First-principles data

Compound  Space group  Case  Theory  Remark  Result
Ca4Cu2S5O  C2/m  -  DFT-r2SCAN  doubtful: the cell and its end members may not have kept one structure  enthalpy of mixing ΔH_mix from the Immm end members Ca2CuO3 and Ca2CuS3 22.71 meV atom⁻¹
CoSb2O3Br2  No. 2  free-standing 2D crystal, 2 layers  DFT-HSE06  not the ground state  magnetic moment 0.38 μB/atom
TaNbMoCr  No. 216  -  DFT-r2SCAN  -  density of states within about 0.4 eV of the Fermi energy 0.933 states/eV per atom
Sc4RhPd2Au  No. 166  -  DFT-r2SCAN  -  average volume per atom 18.0 Å³/atom
MgCd2HgTe4  No. 121  Ga_Hg defect, 1 in 4  DFT-r2SCAN  doubtful  ΔE_sub 0.34 eV
ordered La3In0.75Ga0.25  No. 123  Hf_La defect (site 3 of 5), 1 in 24  PET-OMat-S (machine-learned potential)  -  ΔE_sub 0.80 eV
FeCo4  I4/m  (110) surface, 8.8 Å film  DFT-r2SCAN  -  magnetic moment 2.11 μB/atom
ordered chalcopyrite zinc tin diphosphide  -  Zr_Zn defect, 1 in 10  MACE-MPA-0+D3(BJ) (machine-learned potential)  -  ΔE_sub -0.16 eV
teepleite (Na2H4BO4Cl)  -  F_Cl defect, 1 in 4  DFT-r2SCAN  -  unit-cell edge length a 7.107 Å; c 4.775 Å; mean dopant-site bond length (CN = 4) 2.034 Å; change in cell volume per atom -3.643 %
BaCaGa2Si2  No. 194  V_Ba^0 defect, 36-atom cell  r²SCAN-L  -  density of states within about 0.4 eV of the Fermi energy 0.344 states/eV per atom
Cs2BaCd2S4  No. 12  -  DFT-r2SCAN  -  E_form -1.40 eV atom⁻¹
ZrScCo4Al2  No. 123  -  DFT-r2SCAN  -  magnetic moment 0.27 μB/atom